Computed values

Compound, Space group, Functional, Result
Ba1 Bi1 Lu1 O6 Sr1, No. 7, r²SCAN, high-frequency dielectric constant ε∞ 4.51; frequency of the lowest Γ-point optical mode 71 cm^-1; highest Γ-point phonon frequency including LO–TO splitting 675 cm^-1
zircon-type ScVO4, I41/amd, r²SCAN, high-frequency dielectric constant ε∞ 4.66; frequency of the lowest Γ-point optical mode 104 cm^-1; highest Γ-point phonon frequency including LO–TO splitting 975 cm^-1; average frequency ω_avg of the polar lattice vibrations 229 cm^-1
Be1 S4 Zn3, No. 160, r²SCAN, high-frequency dielectric constant ε∞ 5.30; frequency of the lowest Γ-point optical mode 61 cm^-1; highest Γ-point phonon frequency including LO–TO splitting 621 cm^-1; average frequency ω_avg of the polar lattice vibrations 273 cm^-1
Ba1 O12 Sr3 Ti4, No. 123, r²SCANh, high-frequency dielectric constant ε∞ 5.31; frequency of the lowest Γ-point optical mode -133 cm^-1; highest Γ-point phonon frequency including LO–TO splitting 795 cm^-1